{"compound": "Zn3Ge5Re4O6N10", "space_group": "Cm", "method": "r2SCAN meta-GGA", "formation energy [eV/atom]": -0.73}
{"compound": "LiSr4B3N6", "space_group": "Im-3m", "method": "r2SCAN meta-GGA", "bulk modulus [GPa]": 80}
{"compound": "YAg2Ga", "space_group": "Pmma", "method": "r2SCAN meta-GGA", "volume [Å³/atom]": 21.2}
{"compound": "AcPtPb", "space_group": "P-62m", "method": "r2SCAN meta-GGA", "formation energy [eV/atom]": -0.96}
{"compound": "La15TcO16Se4S8", "space_group": "Pm", "system": "(1 0 1) facet", "method": "r2SCAN meta-GGA", "remark": "perhaps lowered by a distortion", "surface energy [J/m2]": 0.76}
{"compound": "RbHf6Si6Sb4Te2", "space_group": "I4/mmm", "method": "r2SCAN+rVV10", "volume [Å³/atom]": 21.2}
{"compound": "TiSn4O10", "space_group": "P-1", "method": "HSE06 hybrid DFT", "formation energy [eV/atom]": -1.97}
{"compound": "Cs4Rb2MgV2PoO8", "space_group": "I-4", "method": "an optimally tuned hybrid (PBE-based)", "tuned share of exact exchange at short range [%]": 40.0, "spread of the Wannier function that it's tuned on [Å²]": 4.12}
{"compound": "ZrNbNi6", "space_group": "Cmmm", "method": "DFT (PBEsol)", "bulk modulus [GPa]": 211}
{"compound": "TlY7N7", "space_group": "P4/mmm", "method": "r2SCAN meta-GGA", "shear modulus [GPa]": 64, "Young's modulus [GPa]": 160}
{"compound": "PbCoMnF6", "space_group": "R3", "system": "(01-12) facet", "method": "r2SCAN meta-GGA", "surface energy [J/m2]": 0.47}
{"compound": "Hf6Ga3Ge6SiTe2", "space_group": "Imm2", "method": "r2SCAN+rVV10", "elongation of the equilibrium shape": 1.03, "flatness of the equilibrium shape": 5.74, "share of the equilibrium shape on its main form of face [%]": 75, "mean surface energy of the equilibrium shape [J/m²]": 0.59, "formation energy of a 5 nm particle [eV per atom]": -0.464, "sphericity of the equilibrium shape": 0.58}
{"compound": "MnRuTe4", "space_group": "P2/m", "method": "r2SCAN meta-GGA", "volume [Å³/atom]": 25.2}
{"compound": "LiTiTa3N5", "space_group": "C2/m", "method": "r2SCAN meta-GGA", "remark": "the magnetic order is undecided", "magnetic moment [μB/atom]": 0.01}
{"compound": "Pd8AlSi3", "space_group": "Pm-3m", "method": "r2SCAN meta-GGA", "formation energy [eV/atom]": -0.65}
{"compound": "CdCON2H4Cl2", "space_group": "P-1", "method": "r2SCAN+rVV10", "bulk modulus [GPa]": 20}
{"compound": "KY2CuS4", "space_group": "Cmcm", "method": "r2SCAN+rVV10", "magnetic moment [μB/atom]": 0.00}
{"compound": "Ba2PdH4", "space_group": "I4/mmm", "method": "r2SCAN+rVV10", "formation energy [eV/atom]": -0.62}
{"compound": "La2B8O15", "space_group": "P2/c", "method": "r2SCAN meta-GGA", "bulk modulus [GPa]": 189}
{"compound": "TaIr4Ge", "space_group": "C222", "method": "r2SCAN meta-GGA", "magnetic moment [μB/atom]": 0.00}
{"compound": "rhombohedral LaNiO3", "method": "r2SCAN meta-GGA", "shear modulus [GPa]": 80, "Young's modulus [GPa]": 210}
{"compound": "YIn15N16", "space_group": "I-43m", "method": "r2SCAN+rVV10", "magnetic moment [μB/atom]": 0.00}
{"compound": "Zr4Fe3RuGe4", "space_group": "P-42m", "method": "r2SCAN meta-GGA", "volume [Å³/atom]": 16.5}
{"compound": "Ag2GeBr4", "space_group": "Cm", "method": "HSE06 hybrid DFT", "theoretical least direct gap [eV]": 2.08, "density [g/cm³]": 4.94, "energy above competing phases [meV/atom]": 71}